Q: What does PW91 give for CsHgSb in P63/mmc?
A: The calculated energy separation between the highest filled and lowest empty states is 0.000 eV.